Q: What does DD-PBE0 on HSE06 geometries give for a nearest-neighbor Ca(Zr)–H(i) pair in monoclinic ZrO2 (charge 0, spin 1/2, about C1 symmetry, nucleus: Zr with 7 O at 2.07 to 2.23 Å, 3.56 Å from the atom with the most spin, mean of 2 alike) (remark: this charge is never the stable one)?
A: The quadrupole interaction constant eQV_zz/h for zirconium-91 is -21.8 MHz and the Voronoi spin population of the atom is -0.003 electrons.